{"formula": "full-Heusler ScAu2Al", "xc": "PBEsol, at 300 K with vibrations", "PBEsol volume at 300 K including vibrational effects [Å³/atom]": 17.50}